{"formula": "Sn3Pb3Se5Te", "sg": "P3m1", "xc": "DFT-HSE06", "remark": "doubtful: it includes the strain energy of another functional's geometry", "formation energy [eV per atom]": -0.48}
{"formula": "CsCrSO6", "sg": "P312", "xc": "DFT (LDA)", "remark": "doubtful: it includes the strain energy of another functional's geometry", "formation energy [eV per atom]": -1.82}
{"formula": "As2CdPb", "sg": "I-42d", "xc": "PET-MAD-S 1.6 (machine-learned potential)", "formation energy [eV per atom]": -0.06}
{"formula": "CCr2Mo", "sg": "Cmcm", "xc": "WC", "remark": "doubtful: it includes the strain energy of another functional's geometry", "formation energy [eV per atom]": -0.10}
{"formula": "AlGe3Ni4Y2", "sg": "P-4m2", "xc": "r2SCAN+rVV10", "remark": "doubtful: it includes the strain energy of another functional's geometry", "formation energy [eV per atom]": -0.75}
{"formula": "As2Sr3", "sg": "R-3c", "xc": "optB86b-vdW", "remark": "doubtful: it includes the strain energy of another functional's geometry", "formation energy [eV per atom]": -1.11, "observed": "As2Sr3 (phase not stated): formation enthalpy = -147.3 kcal/mol, or -1.278 eV/atom (298 K)"}
{"formula": "CoPt2Rh21", "sg": "Immm", "xc": "SevenNet-l3i5 (machine-learned potential)", "formation energy [eV per atom]": 0.00}
{"formula": "TiSn2Pt2Se10", "sg": "P3m1", "xc": "vdW-DF-cx", "remark": "doubtful: it includes the strain energy of another functional's geometry", "formation energy [eV per atom]": -0.50}